At2Br in C2, ultrathin sheet, 1 layer; DFT (LDA); electron affinity χ 5.22 eV
SnCs2Br4I2 in I4/mmm, (100) surface plane, 7.9 Å film; AM05; electron affinity χ 4.79 eV
HfSnS4 in P21/m, sheet, 1 layer; HSE12; electron affinity χ 4.89 eV
rubidium silver bismuth chloride in I4/m, (100) surface plane, 3.7 Å film; HISS; electron affinity χ 5.31 eV
ZnCd2S2Te in Imm2, (100) surface plane, 8.3 Å film; r²SCAN-L; electron affinity χ 3.87 eV
Cd2Pb4S3Se3 in C2/m, (010) surface plane, 12.4 Å film; DFT-r2SCAN; electron affinity χ 3.36 eV
Li2AgAsS4 in I-42m, (100) surface, 5.5 Å film; DFT-PBEsol; electron affinity χ 3.99 eV
PtTl2Cl5Br in I4mm, (100) surface plane, 13.8 Å film; HISS; electron affinity χ 4.83 eV